Simulation summary

crystal & space group & system & theory & remark & result \\
\hline
CuAl2 (copper dialuminide) & #140 & exactly stoichiometric & RPBE + transition-state theory with r2SCAN vibrations & the same calculation in r2SCAN missed its lab check on diffusion in compounds; a lower path may exist & E_a of Cu net-transport diffusivity (not tracer) at 300 °C, ⊥ c 1.96 eV; lg(D_⊥c/(cm²/s)) of Cu, net-transport non-tracer diffusivity, T = 100 °C -26.3; lg(D_⊥c/(cm²/s)) of Cu, net-transport non-tracer diffusivity, T = 300 °C -17.1; lg(D_⊥c/(cm²/s)) of Cu, net-transport non-tracer diffusivity, T = 400 °C -14.5 \\
Cu3Al & #59 & off-stoichiometric with 0.2 at% extra Cu, axes chosen so that a < b & r2SCAN + transition-state theory with r2SCAN vibrations & this method missed its lab check on diffusion in compounds; leaves out a mechanism that could be faster; a lower path may exist & Arrhenius activation energy of the b-axis net-transport diffusion coefficient (not the tracer one) of Cu at 300 °C 1.98 eV; log10 D_Cu (cm²/s) at 100 °C, ∥ b, net transport, not tracer -27.4; log10 D_Cu (cm²/s) at 300 °C, ∥ b, net transport, not tracer -18.1; log10 D_Cu (cm²/s) at 400 °C, ∥ b, net transport, not tracer -15.5; D_0 of Cu for net transport (not tracer), ∥ b 0.2 cm²/s; activation volume for net-transport (non-tracer) diffusion of Cu along the b axis 0.85 atomic volumes \\
CuAl & C2/m & 0.2 at.% excess Al, cell with β = 125° & PBEsol + transition-state theory with r2SCAN vibrations & the same calculation in r2SCAN missed its lab check on diffusion in compounds; leaves out a mechanism that could be faster; a lower path may exist & E_a of Cu net-transport diffusivity (not tracer) at 300 °C, ∥ c 1.40 eV; log₁₀ of the c-axis Cu diffusivity for net mass transport (not the tracer diffusivity) in cm²/s at 100 °C -22.0; log₁₀ of the c-axis Cu diffusivity for net mass transport (not the tracer diffusivity) in cm²/s at 300 °C -15.3; log₁₀ of the c-axis Cu diffusivity for net mass transport (not the tracer diffusivity) in cm²/s at 400 °C -13.5 \\
Cu2Al3 & #164 & Al-rich by 0.2 at.% & r2SCAN + transition-state theory with r2SCAN vibrations & this method missed its lab check on diffusion in compounds; a lower path may exist & E_a of Cu net-transport diffusivity (not tracer) at 300 °C, ∥ c 1.48 eV; log₁₀ of the c-axis Cu diffusivity for net mass transport (not the tracer diffusivity) in cm²/s at 100 °C -21.9; log₁₀ of the c-axis Cu diffusivity for net mass transport (not the tracer diffusivity) in cm²/s at 300 °C -15.1; log₁₀ of the c-axis Cu diffusivity for net mass transport (not the tracer diffusivity) in cm²/s at 400 °C -13.1; D_0,c(Cu), net-transport diffusivity, not tracer 0.009 cm²/s; c-axis diffusion activation volume of Cu for net transport, not tracer diffusion 1.06 atomic volumes \\